DFT results

La8Ti2Nb2W12O51 [P-3] (wavelength: 633, thickness: 10) was studied in r2SCAN, where its colour coordinate a* equals 42, its b* value equals -9, its C*_ab equals 43, its solar absorptivity of a planar surface equals 47 %, its luminous transmittance in daylight (10 nm film) equals 94 % and its hyperbolic bandwidth equals 0.00 eV.